First-principles data

monoclinic ZrO2 (P2_1/c), Y–Nb complex (Y_Zr–Nb_Zr), charge +1, spin 1/2, about C1 symmetry, nucleus: Zr with 7 O at 2.07 to 2.19 Å, 2.19 Å from the atom with the most spin; DD-PBE0 on HSE06 geometries (remark: the isotropic part lacks core polarization); ⁹¹Zr anisotropic hyperfine coupling constant b (A∥ = a + 2b) 0.52 MHz
monoclinic HfO2 (P21/c), Sn on Hf's site next to Zr on Hf's site, charge -1, spin 1/2, about C1 symmetry, nucleus: Zr with 7 O at 2.02 to 2.27 Å, part of the defect, 3.87 Å from the atom with the most spin; HSE06 (remark: this charge is never the stable one; the isotropic part lacks core polarization); ⁹¹Zr anisotropic hyperfine coupling constant b (A∥ = a + 2b) -0.94 MHz